Computed values

clean ruthenium (0001) surface, reaction Hf(NMe2)4 → Hf(NMe2)3* + NMe2* (Hf(NMe2)4 = tetrakis(dimethylamido)hafnium) at a full inhibitor layer of benzotriazole (bound by benzotriazole → C6H5N3*; 1.9 per nm²), surface cell area 1.57 nm²; optB88-vdW//r2SCAN+rVV10 (remark: not checked against measurements); ΔE_rxn (separated reactants → adsorbed products) -1.50 eV
initially bare NiAl(110), after adsorbing 26.0 F per nm², 0.92 nm² cell; r2SCAN+rVV10 (remark: a rebuilt layer, which a real surface needn't reach); pre-modification mean Bader charge of surface Ni that becomes bonded to 2 added F -1.81 e; final-state mean Bader charge of surface nickel bonded to 2 added F 0.33 e; initial mean bond distance to back-bonded Al neighbors, intact bonds, for surface Ni that takes up 2 added F 2.380 angstrom; average backbond length to Al after the modification for surface Ni bound to 2 of the added F (intact backbonds only) 2.639 angstrom
gaseous AlMe2(hfac), name: (hexafluoroacetylacetonato)dimethylaluminium; ωB97X-D3(BJ); zero-point energy correction 3.827 eV
gas-phase ion-pair formation e⁻ + GeMe3(SiMe3) → GeMe3⁻ + SiMe3⁺ + e⁻; ωB97M-V//ωB97X-D3(BJ) (remark: not checked against measurements); thermochemical threshold Eth(0 K) 8.11 eV
gas-phase dissociative electron attachment e⁻ + Ni(OH)(acac) → Ni(acac) + OH⁻, acac: acetylacetonato; B2GP-PLYP-D3(BJ)//ωB97X-D3(BJ) (remark: not checked against measurements); thermochemical threshold Eth(0 K) 1.33 eV
SrTiO3 (perovskite, 4 f.u. cell, 1 Ba in place of Sr), (001) film clamped to the lattice of SrMoO3, space group Pmm2, pseudocubic axes a ≤ b; r2SCAN+rVV10 (remark: not checked against measurements; for one orientation of the dopants; omits the quantum motion that keeps real SrTiO3 non-polar; includes local shifts around the defects); average a-axis polar displacement of titanium atoms 0.096 angstrom; average polar displacement of Ti along b 0.096 angstrom; average c-axis polar displacement of titanium atoms 0.000 angstrom
gaseous Ti(NMe2)⁻, anion of: (dimethylamido)titanium; ωB97M-V//ωB97X-D3(BJ); lowest-energy spin multiplicity 3
K3Au5Tl (Imma), r2SCAN structure, axes a < c < b; HSE06 + Boltzmann transport with a constant mean free path (remark: the same calculation in r2SCAN missed its lab check); ordinary Hall coefficient R0 at 295 K in a weak field parallel to a (negative for electron-like carriers) -24.6 ×10⁻¹⁰ m³/C; low-field ordinary Hall constant at 295 K for a field applied along the b direction (positive if hole-like) -12.9 ×10⁻¹⁰ m³/C; normal Hall coefficient at 295 K in a weak magnetic field parallel to c (negative for n-type conduction) -6.99 ×10⁻¹⁰ m³/C; direction-averaged initial slope dρ_H/dB of the ordinary Hall resistivity at 295 K (negative if electron-like) -14.8 ×10⁻¹⁰ m³/C
periclase (MgO), arsenic interstitial migration, path: the lowest for long-range travel, charge -1; PBEsol (remark: not checked against measurements); diffusion energy barrier 0.94 eV; volume of migration, defined as +∂Em/∂p 3.6 Å^3; rate of change of the diffusion barrier with equibiaxial tensile strain in the (001) plane, lowest value over orientations -166 meV/%; highest slope of migration energy vs. tensile biaxial strain in the (001) plane among hop orientations 9 meV/%; lowest (signed) strain coefficient of the migration energy among orientations, under uniaxial tension along [110] -163 meV/%; maximum strain derivative of the migration barrier over orientations, uniaxial stress along [110] (tensile strain positive) 7 meV/%
product complex of the gas-phase reaction Ru(EtCp)(dmpd) + Si(NH2)4 → Ru(NHSi(NH2)3)(dmpd) + EtCpH, singlet; second reactant: a molecular model of an amino group; surface modeled: silicon nitride; EtCpH: 1-ethylcyclopentadiene, dmpd: 2,4-dimethylpentadienyl; r2SCAN-D4//ωB97X-D3(BJ) (remark: not checked against measurements); H(298 K) − ΣH(free reactants, 298 K) 101.7 kJ mol⁻¹
w-AlN, phosphorus-for-aluminum substitution (PAl), q = +2, n_def = 1 × 10²⁰ cm⁻³, no scattering by free carriers; r2SCAN + T-matrix and Boltzmann transport (remark: this method missed its lab check on dopants that give free carriers; the defect's scattering is probably a little low); in-plane (⊥ c) lattice thermal conductivity at 300 K 271 W/m-K; c-axis lattice thermal conductivity κL at 300 K 241 W/m-K
self-diffusion in the iridium crystal lattice; RPBE+D4 (remark: the same calculation in r2SCAN missed its lab check); migration barrier of the Ir vacancy 2.86 eV; migration barrier of the Ir self-interstitial 0.13 eV